Q: What does DD-PBE0 on HSE06 geometries give for Hf on In's site next to interstitial O in InGaZnO4 in P2/m (Ga and Zn ordered in rows, charge 0, spin 1/2, on the In site with 6 O at a mean 2.19 Å, about Cs symmetry, nucleus: In with 6 O at 2.13 to 2.28 Å, 3.04 Å from the atom with the most spin, mean of 2 alike) (remark: this charge is never the stable one)?
A: The NQCC of ¹¹⁵In is -194 MHz and the integrated spin magnetization in the atom's Voronoi volume is -0.001 electrons.

Task: estimate the DD-PBE0 on HSE06 geometries result for a Co atom occupying an In lattice site in c-indium(III) oxide (charge 0, spin 2, on the In site with 6 O at a mean 2.18 Å, about S6 symmetry, nucleus: In with 6 O at 2.13 to 2.24 Å, 3.81 Å from the atom with the most spin, mean of 6 alike) (remark: the sign means little, as η is near 1).
Answer: NQCC of ¹¹⁵In 115 MHz